First-principles data

ZrMoN<sub>2</sub> (space group P-6m2) was studied in DFT (r2SCAN), where its mass per unit volume equals 8.159 g/cm³, its average distance from each atom to its closest neighbor equals 2.190 Å, its lattice constant a equals 2.981 Å, its cell parameter along the c axis equals 5.691 Å and its average of the 6 shortest interatomic distances from the Mo site equals 2.144 Å. Ba<sub>4</sub>SbI<sub>5</sub> (space group Immm) was studied in DFT (r2SCAN), where its mass per unit volume equals 4.398 g/cm³, its average distance from each atom to its closest neighbor equals 3.483 Å, its lattice constant a equals 5.205 Å, its b-axis length equals 9.417 Å, its cell parameter along the c axis equals 20.11 Å and its average of the 6 shortest interatomic distances from the Sb site equals 3.490 Å. Within DFT (r2SCAN), Zn<sub>2</sub>Ag<sub>2</sub>Sr<sub>3</sub>Sb<sub>4</sub> (space group P-3m1) is found to have a mass per unit volume of 5.860 g/cm³, an average distance from each atom to its closest neighbor of 2.921 Å, a lattice constant a of 4.689 Å, a cell parameter along the c axis of 16.32 Å and a mean first-shell distance ⟨R⟩ for the Sb site of 2.750 Å. Within HSE06+D3, β-oxygen (space group R-3m) (-1% biaxial strain in the (0001) plane) is found to have a mass per unit volume of 1.417 g/cm³ and a (0001) out-of-plane strain of 0.421 %. As measured, unstrained O2 (β, R-3m) has a density of 1.495 g/cm³ (crystallographic). PbGeAs<sub>2</sub> (space group P-4m2) was studied in DFT (PBEsol), where its mass per unit volume equals 6.164 g/cm³, its average distance from each atom to its closest neighbor equals 2.594 Å, its lattice constant a equals 4.097 Å, its cell parameter along the c axis equals 6.894 Å and its average of the 4 shortest interatomic distances from the Pb site equals 2.871 Å. Within rev-vdW-DF2, NiCoCl<sub>6</sub> (space group R3m) is found to have a mass per unit volume of 3.244 g/cm³, an average distance from each atom to its closest neighbor of 2.244 Å, a lattice constant a of 10.20 Å and a cell parameter along the c axis of 16.90 Å. Co<sub>8</sub>InSiAl<sub>6</sub> (space group Fmmm) (spins alternating (010) planes) was studied in DFT (PBEsol), where its mass per unit volume equals 6.956 g/cm³ and its average distance from each atom to its closest neighbor equals 2.436 Å. Sc4TiSe3 (space group Cmmm) was studied in DFT (r2SCAN) (remark: not the ground state), where its mass per unit volume equals 4.535 g/cm³, its average distance from each atom to its closest neighbor equals 2.738 Å, its lattice constant a equals 8.327 Å, its b-axis length equals 11.09 Å, its cell parameter along the c axis equals 3.684 Å and its average of the 6 shortest interatomic distances from the Ti site equals 2.817 Å.